Relaxed structures from a DFT study of an ordered alloy with Sn on 1 of 8 In sites in InP (F-43m); neutral In7SnP8 cell of symmetry F-43m, in tension along [111]

They can include metastable forms, forms that only their symmetry keeps from distorting, and reference structures, such as a clean host or a free molecule. Many lattices were held, and may come from another functional.

The crystal with its guest (In7SnP8), relaxed in r2SCAN with its tensile strain held at 1% and its other strains free:
{"group": "R3m", "cell": {"a": 8.376, "c": 20.791}, "sites": [["In", "3a", 0, 0, 0.4999], ["In", "9b", 0.0012, 0.5006, 0.9995], ["In", "9b", 0.1674, 0.3347, 0.8332], ["P", "3a", 0, 0, 0.3757], ["P", "3a", 0, 0, 0.8729], ["P", "9b", 0.0029, 0.5015, 0.376], ["P", "9b", 0.1668, 0.3335, 0.2088], ["Sn", "3a", 0, 0, 0.9987]]}

The crystal with its guest (In7SnP8), relaxed in r2SCAN with its tensile strain held at 2.5% and its other strains free:
{"group": "R3m", "cell": {"a": 8.339, "c": 21.1}, "sites": [["In", "3a", 0, 0, 0.5002], ["In", "9b", 0.0018, 0.5009, 0.5006], ["In", "9b", 0.1674, 0.3348, 0.3341], ["P", "3a", 0, 0, 0.1276], ["P", "3a", 0, 0, 0.6235], ["P", "9b", 0.0001, 0.5, 0.1239], ["P", "9b", 0.1675, 0.3349, 0.9568], ["Sn", "3a", 0, 0, 0.0026]]}

The crystal with its guest (In7SnP8), relaxed in r2SCAN with its tensile strain held at 5% and its other strains free:
{"group": "R3m", "cell": {"a": 8.287, "c": 21.614}, "sites": [["In", "3a", 0, 0, 0.4995], ["In", "9b", 0.002, 0.501, 0.9986], ["In", "9b", 0.1675, 0.335, 0.8321], ["P", "3a", 0, 0, 0.3772], ["P", "3a", 0, 0, 0.8726], ["P", "9b", 0.0002, 0.5001, 0.8768], ["P", "9b", 0.0005, 0.5002, 0.3772], ["Sn", "3a", 0, 0, 0.9968]]}

The crystal with its guest (In7SnP8), relaxed in r2SCAN with its tensile strain held at 7.5% and its other strains free:
{"group": "R3m", "cell": {"a": 8.244, "c": 22.129}, "sites": [["In", "3a", 0, 0, 0.5009], ["In", "9b", 0.0013, 0.5006, 0.5017], ["In", "9b", 0.1679, 0.3358, 0.3353], ["P", "3a", 0, 0, 0.1268], ["P", "3a", 0, 0, 0.6225], ["P", "9b", 0, 0.5, 0.6224], ["P", "9b", 0.1668, 0.3336, 0.4562], ["Sn", "3a", 0, 0, 0.003]]}

The crystal with its guest (In7SnP8), relaxed in r2SCAN with its tensile strain held at 10% and its other strains free:
{"group": "R3m", "cell": {"a": 8.208, "c": 22.643}, "sites": [["In", "3a", 0, 0, 0.4992], ["In", "9b", 0.0027, 0.5014, 0.9976], ["In", "9b", 0.1673, 0.3345, 0.8315], ["P", "3a", 0, 0, 0.3779], ["P", "3a", 0, 0, 0.8733], ["P", "9b", 0.0005, 0.5003, 0.8774], ["P", "9b", 0.1669, 0.3338, 0.7111], ["Sn", "3a", 0, 0, 0.997]]}

The crystal with its guest (In7SnP8), relaxed in r2SCAN with its tensile strain held at 12.5% and its other strains free:
{"group": "R3m", "cell": {"a": 8.182, "c": 23.158}, "sites": [["In", "3a", 0, 0, 0.5004], ["In", "9b", 0.0013, 0.5006, 0.5018], ["In", "9b", 0.1681, 0.3362, 0.3358], ["P", "3a", 0, 0, 0.127], ["P", "3a", 0, 0, 0.6222], ["P", "9b", 0.0007, 0.5004, 0.6223], ["P", "9b", 0.167, 0.334, 0.4559], ["Sn", "3a", 0, 0, 0.0028]]}

The crystal with its guest (In7SnP8), relaxed in r2SCAN with its tensile strain held at 15% and its other strains free:
{"group": "R3m", "cell": {"a": 8.164, "c": 23.673}, "sites": [["In", "3a", 0, 0, 0.4996], ["In", "9b", 0.0016, 0.5008, 0.5017], ["In", "9b", 0.1682, 0.3364, 0.3355], ["P", "3a", 0, 0, 0.1277], ["P", "3a", 0, 0, 0.6226], ["P", "9b", 0.0011, 0.5006, 0.6227], ["P", "9b", 0.1672, 0.3344, 0.456], ["Sn", "3a", 0, 0, 0.0026]]}

The crystal with its guest (In7SnP8), relaxed in r2SCAN with its tensile strain held at 20% and its other strains free:
{"group": "R3m", "cell": {"a": 8.165, "c": 24.702}, "sites": [["In", "3a", 0, 0, 0.5064], ["In", "9b", 0.0034, 0.5017, 0.9999], ["In", "9b", 0.168, 0.336, 0.8324], ["P", "3a", 0, 0, 0.3753], ["P", "3a", 0, 0, 0.8688], ["P", "9b", 0.0039, 0.502, 0.8765], ["P", "9b", 0.1682, 0.3364, 0.7088], ["Sn", "3a", 0, 0, 0.9966]]}

The crystal with its guest (In7SnP8), relaxed in r2SCAN with its tensile strain held at 18.75% and its other strains free:
{"group": "R3m", "cell": {"a": 8.159, "c": 24.445}, "sites": [["In", "3a", 0, 0, 0.4963], ["In", "9b", 0.0024, 0.5012, 0.5011], ["In", "9b", 0.1684, 0.3367, 0.3343], ["P", "3a", 0, 0, 0.1299], ["P", "3a", 0, 0, 0.6238], ["P", "9b", 0.0022, 0.5011, 0.6239], ["P", "9b", 0.1679, 0.3359, 0.4565], ["Sn", "3a", 0, 0, 0.0028]]}

The crystal with its guest (In7SnP8), relaxed in r2SCAN with its tensile strain held at 17.5% and its other strains free:
{"group": "R3m", "cell": {"a": 8.158, "c": 24.187}, "sites": [["In", "3a", 0, 0, 0.497], ["In", "9b", 0.0018, 0.5009, 0.5014], ["In", "9b", 0.1684, 0.3368, 0.3348], ["P", "3a", 0, 0, 0.1288], ["P", "3a", 0, 0, 0.6234], ["P", "9b", 0.0018, 0.5009, 0.6234], ["P", "9b", 0.1679, 0.3357, 0.4563], ["Sn", "3a", 0, 0, 0.0028]]}

The crystal with its guest (In7SnP8), relaxed in PBEsol with its tensile strain held at 1% and its other strains free:
{"group": "R3m", "cell": {"a": 8.335, "c": 20.689}, "sites": [["In", "3a", 0, 0, 0.4998], ["In", "9b", 0.0015, 0.5008, 0.9994], ["In", "9b", 0.1675, 0.335, 0.8333], ["P", "3a", 0, 0, 0.3757], ["P", "3a", 0, 0, 0.8732], ["P", "9b", 0.003, 0.5015, 0.376], ["P", "9b", 0.1669, 0.3337, 0.2088], ["Sn", "3a", 0, 0, 0.9988]]}

The crystal with its guest (In7SnP8), relaxed in PBEsol with its tensile strain held at 2.5% and its other strains free:
{"group": "R3m", "cell": {"a": 8.298, "c": 20.996}, "sites": [["In", "3a", 0, 0, 0.4997], ["In", "9b", 0.0018, 0.5009, 0.9991], ["In", "9b", 0.1677, 0.3355, 0.8328], ["P", "3a", 0, 0, 0.3765], ["P", "3a", 0, 0, 0.8728], ["P", "9b", 0.0018, 0.5009, 0.3765], ["P", "9b", 0.1668, 0.3336, 0.2095], ["Sn", "3a", 0, 0, 0.9976]]}

The crystal with its guest (In7SnP8), relaxed in PBEsol with its tensile strain held at 5% and its other strains free:
{"group": "R3m", "cell": {"a": 8.244, "c": 21.508}, "sites": [["In", "3a", 0, 0, 0.4993], ["In", "9b", 0.0023, 0.5011, 0.9983], ["In", "9b", 0.1677, 0.3353, 0.8321], ["P", "3a", 0, 0, 0.3774], ["P", "3a", 0, 0, 0.8733], ["P", "9b", 0, 0.5, 0.8767], ["P", "9b", 0.0009, 0.5005, 0.3772], ["Sn", "3a", 0, 0, 0.9971]]}

The crystal with its guest (In7SnP8), relaxed in PBEsol with its tensile strain held at 7.5% and its other strains free:
{"group": "R3m", "cell": {"a": 8.199, "c": 22.02}, "sites": [["In", "3a", 0, 0, 0.4988], ["In", "9b", 0.0027, 0.5014, 0.9976], ["In", "9b", 0.1674, 0.3347, 0.8317], ["P", "3a", 0, 0, 0.3777], ["P", "3a", 0, 0, 0.8741], ["P", "9b", 0.0001, 0.5, 0.8772], ["P", "9b", 0.0007, 0.5004, 0.3776], ["Sn", "3a", 0, 0, 0.9971]]}

The crystal with its guest (In7SnP8), relaxed in PBEsol with its tensile strain held at 10% and its other strains free:
{"group": "R3m", "cell": {"a": 8.162, "c": 22.532}, "sites": [["In", "3a", 0, 0, 0.4987], ["In", "9b", 0.003, 0.5015, 0.9972], ["In", "9b", 0.1672, 0.3345, 0.8314], ["P", "3a", 0, 0, 0.3779], ["P", "3a", 0, 0, 0.8745], ["P", "9b", 0.0001, 0.5001, 0.8774], ["P", "9b", 0.0005, 0.5002, 0.3779], ["Sn", "3a", 0, 0, 0.9972]]}

The crystal with its guest (In7SnP8), relaxed in PBEsol with its tensile strain held at 12.5% and its other strains free:
{"group": "R3m", "cell": {"a": 8.134, "c": 23.044}, "sites": [["In", "3a", 0, 0, 0.5012], ["In", "9b", 0.0012, 0.5006, 0.5019], ["In", "9b", 0.1682, 0.3364, 0.3363], ["P", "3a", 0, 0, 0.1255], ["P", "3a", 0, 0, 0.6221], ["P", "9b", 0.1668, 0.3336, 0.4558], ["P", "9b", 0.1668, 0.3336, 0.9555], ["Sn", "3a", 0, 0, 0.0026]]}

The crystal with its guest (In7SnP8), relaxed in PBEsol with its tensile strain held at 15% and its other strains free:
{"group": "R3m", "cell": {"a": 8.115, "c": 23.556}, "sites": [["In", "3a", 0, 0, 0.5006], ["In", "9b", 0.0014, 0.5007, 0.5016], ["In", "9b", 0.1683, 0.3366, 0.3362], ["P", "3a", 0, 0, 0.1259], ["P", "3a", 0, 0, 0.6224], ["P", "9b", 0.1667, 0.3333, 0.9558], ["P", "9b", 0.1669, 0.3338, 0.4559], ["Sn", "3a", 0, 0, 0.0025]]}

The crystal with its guest (In7SnP8), relaxed in PBEsol with its tensile strain held at 17.5% and its other strains free:
{"group": "R3m", "cell": {"a": 8.104, "c": 24.068}, "sites": [["In", "3a", 0, 0, 0.5005], ["In", "9b", 0.0034, 0.5017, 0.9975], ["In", "9b", 0.1675, 0.335, 0.8321], ["P", "3a", 0, 0, 0.377], ["P", "3a", 0, 0, 0.8734], ["P", "9b", 0.0009, 0.5004, 0.8773], ["P", "9b", 0.1669, 0.3338, 0.7102], ["Sn", "3a", 0, 0, 0.9976]]}

The crystal with its guest (In7SnP8), relaxed in PBEsol with its tensile strain held at 20% and its other strains free:
{"group": "R3m", "cell": {"a": 8.107, "c": 24.581}, "sites": [["In", "3a", 0, 0, 0.4972], ["In", "9b", 0.0022, 0.5011, 0.5005], ["In", "9b", 0.1684, 0.3368, 0.335], ["P", "3a", 0, 0, 0.1279], ["P", "3a", 0, 0, 0.6241], ["P", "9b", 0.0014, 0.5007, 0.6242], ["P", "9b", 0.1676, 0.3352, 0.4563], ["Sn", "3a", 0, 0, 0.0027]]}

The crystal with its guest (In7SnP8), relaxed in PBEsol with its tensile strain held at 22.5% and its other strains free:
{"group": "R3m", "cell": {"a": 8.119, "c": 25.093}, "sites": [["In", "3a", 0, 0, 0.4783], ["In", "9b", 0.1678, 0.3357, 0.8339], ["In", "9b", 0.1696, 0.3393, 0.3375], ["P", "3a", 0, 0, 0.127], ["P", "3a", 0, 0, 0.6311], ["P", "9b", 0.1671, 0.3341, 0.9608], ["P", "9b", 0.1728, 0.3457, 0.4549], ["Sn", "3a", 0, 0, 0.0026]]}

The crystal with its guest (In7SnP8), relaxed in PBEsol with its tensile strain held at 18.45% and its other strains free:
{"group": "R3m", "cell": {"a": 8.105, "c": 24.263}, "sites": [["In", "3a", 0, 0, 0.5018], ["In", "9b", 0.0035, 0.5018, 0.9977], ["In", "9b", 0.1675, 0.335, 0.8325], ["P", "3a", 0, 0, 0.3764], ["P", "3a", 0, 0, 0.8732], ["P", "9b", 0.0015, 0.5008, 0.8772], ["P", "9b", 0.1671, 0.3341, 0.7097], ["Sn", "3a", 0, 0, 0.9974]]}

The crystal with its guest (In7SnP8), relaxed in RPBE with its tensile strain held at 1% and its other strains free:
{"group": "R3m", "cell": {"a": 8.541, "c": 21.192}, "sites": [["In", "3a", 0, 0, 0.5002], ["In", "9b", 0.0016, 0.5008, 0.4999], ["In", "9b", 0.1674, 0.3349, 0.3339], ["P", "3a", 0, 0, 0.1265], ["P", "3a", 0, 0, 0.6244], ["P", "9b", 0.0003, 0.5001, 0.1246], ["P", "9b", 0.168, 0.336, 0.9575], ["Sn", "3a", 0, 0, 0.0009]]}

The crystal with its guest (In7SnP8), relaxed in RPBE with its tensile strain held at 2.5% and its other strains free:
{"group": "R3m", "cell": {"a": 8.507, "c": 21.507}, "sites": [["In", "3a", 0, 0, 0.4996], ["In", "9b", 0.0018, 0.5009, 0.999], ["In", "9b", 0.1675, 0.3351, 0.833], ["P", "3a", 0, 0, 0.3761], ["P", "3a", 0, 0, 0.8734], ["P", "9b", 0.0019, 0.5009, 0.3763], ["P", "9b", 0.1668, 0.3335, 0.2092], ["Sn", "3a", 0, 0, 0.9983]]}

The crystal with its guest (In7SnP8), relaxed in RPBE with its tensile strain held at 5% and its other strains free:
{"group": "R3m", "cell": {"a": 8.461, "c": 22.031}, "sites": [["In", "3a", 0, 0, 0.4994], ["In", "9b", 0.0022, 0.5011, 0.9984], ["In", "9b", 0.1674, 0.3348, 0.8325], ["P", "3a", 0, 0, 0.3767], ["P", "3a", 0, 0, 0.8738], ["P", "9b", 0.001, 0.5005, 0.3769], ["P", "9b", 0.1667, 0.3333, 0.2097], ["Sn", "3a", 0, 0, 0.9978]]}

The crystal with its guest (In7SnP8), relaxed in RPBE with its tensile strain held at 7.5% and its other strains free:
{"group": "R3m", "cell": {"a": 8.42, "c": 22.556}, "sites": [["In", "3a", 0, 0, 0.5008], ["In", "9b", 0.0012, 0.5006, 0.5011], ["In", "9b", 0.168, 0.336, 0.3354], ["P", "3a", 0, 0, 0.1259], ["P", "3a", 0, 0, 0.6229], ["P", "9b", 0.1667, 0.3334, 0.4567], ["P", "9b", 0.1668, 0.3337, 0.9562], ["Sn", "3a", 0, 0, 0.0023]]}

The crystal with its guest (In7SnP8), relaxed in RPBE with its tensile strain held at 10% and its other strains free:
{"group": "R3m", "cell": {"a": 8.389, "c": 23.08}, "sites": [["In", "3a", 0, 0, 0.5005], ["In", "9b", 0.0013, 0.5006, 0.5012], ["In", "9b", 0.1682, 0.3363, 0.3356], ["P", "3a", 0, 0, 0.1261], ["P", "3a", 0, 0, 0.6229], ["P", "9b", 0.0002, 0.5001, 0.6229], ["P", "9b", 0.1668, 0.3336, 0.4565], ["Sn", "3a", 0, 0, 0.0024]]}

The crystal with its guest (In7SnP8), relaxed in RPBE with its tensile strain held at 12.5% and its other strains free:
{"group": "R3m", "cell": {"a": 8.367, "c": 23.605}, "sites": [["In", "3a", 0, 0, 0.5], ["In", "9b", 0.0031, 0.5015, 0.9979], ["In", "9b", 0.1674, 0.3348, 0.8324], ["P", "3a", 0, 0, 0.3769], ["P", "3a", 0, 0, 0.8735], ["P", "9b", 0.0005, 0.5002, 0.8768], ["P", "9b", 0.167, 0.3341, 0.7102], ["Sn", "3a", 0, 0, 0.9976]]}

The crystal with its guest (In7SnP8), relaxed in RPBE with its tensile strain held at 15% and its other strains free:
{"group": "R3m", "cell": {"a": 8.355, "c": 24.129}, "sites": [["In", "3a", 0, 0, 0.4987], ["In", "9b", 0.0018, 0.5009, 0.5006], ["In", "9b", 0.1683, 0.3365, 0.3349], ["P", "3a", 0, 0, 0.1274], ["P", "3a", 0, 0, 0.6236], ["P", "9b", 0.0014, 0.5007, 0.6237], ["P", "9b", 0.1671, 0.3342, 0.4567], ["Sn", "3a", 0, 0, 0.0025]]}

The crystal with its guest (In7SnP8), relaxed in RPBE with its tensile strain held at 17.5% and its other strains free:
{"group": "R3m", "cell": {"a": 8.354, "c": 24.654}, "sites": [["In", "3a", 0, 0, 0.5035], ["In", "9b", 0.0032, 0.5016, 0.9994], ["In", "9b", 0.1677, 0.3355, 0.8334], ["P", "3a", 0, 0, 0.3754], ["P", "3a", 0, 0, 0.8713], ["P", "9b", 0.0017, 0.5008, 0.8761], ["P", "9b", 0.1678, 0.3357, 0.7086], ["Sn", "3a", 0, 0, 0.9971]]}

The crystal with its guest (In7SnP8), relaxed in RPBE with its tensile strain held at 20% and its other strains free:
{"group": "R3m", "cell": {"a": 8.36, "c": 25.178}, "sites": [["In", "3a", 0, 0, 0.515], ["In", "9b", 0.0038, 0.5019, 0.0005], ["In", "9b", 0.1667, 0.3334, 0.8322], ["P", "3a", 0, 0, 0.3711], ["P", "3a", 0, 0, 0.8693], ["P", "9b", 0.0079, 0.5039, 0.8755], ["P", "9b", 0.1681, 0.3361, 0.7078], ["Sn", "3a", 0, 0, 0.9967]]}

The crystal with its guest (In7SnP8), relaxed in RPBE with its tensile strain held at 16% and its other strains free:
{"group": "R3m", "cell": {"a": 8.353, "c": 24.339}, "sites": [["In", "3a", 0, 0, 0.4975], ["In", "9b", 0.0017, 0.5008, 0.5003], ["In", "9b", 0.1683, 0.3366, 0.3346], ["P", "3a", 0, 0, 0.1276], ["P", "3a", 0, 0, 0.6242], ["P", "9b", 0.0018, 0.5009, 0.6242], ["P", "9b", 0.1674, 0.3348, 0.4569], ["Sn", "3a", 0, 0, 0.0027]]}
